Simulation summary

Formula, Space group, Method, Remark, Formation energy [eV per atom], measured
ordered Al0.25Ga0.75P0.5As0.5, No. 8, PBEsol, -, -0.39, -
Na2MnSiSe4, P-4, r2SCAN, -, -0.98, -
CdB2Te4, I422, r2SCAN, doubtful: it includes the strain energy of another functional's geometry, 0.19, -
AuCl3, P21/c, MACE-MPA-0 (machine-learned potential), doubtful: it includes the strain energy of another functional's geometry, -0.37, formation enthalpy -28.1 kcal/mol (298 K)
ordered Cd0.2Mg0.8Se0.3S0.1Te0.6, No. 6, r2SCAN, -, -1.10, -
CaVAsO6, No. 149, LDA, doubtful: it includes the strain energy of another functional's geometry, -2.50, -
In6GaP2Sb5, R3m, OFR2, doubtful: it includes the strain energy of another functional's geometry, -0.15, -
In5BAs6, No. 6, r2SCAN+rVV10, doubtful: it includes the strain energy of another functional's geometry, -0.16, -